First-principles data

formula  symmetry  case  theory  remark  result
SiGe7  P-4m2  -3% uniaxial strain along [001]  GFN1-xTB (tight binding)  -  energy relative to the unstrained structure 4.616 meV/atom; uniaxial stress (+ tensile, − compressive) -1.986 GPa
alpha′-gallium(III) sulfide  Cc  -  HSE06  -  shortest S–neighbor distance in the first coordination shell 2.200 angstrom; longest S–neighbour distance in the first coordination sphere 2.336 angstrom
cesium tetraiodozincate  P2$_{1}$/m  -  PBEsol  without LO-TO splitting  highest optical phonon frequency at Γ 183 cm-1
Nb$_{8}$Ni$_{3}$Pd  C2/m  -  HISS+SOC  -  volume 16 Å³ per atom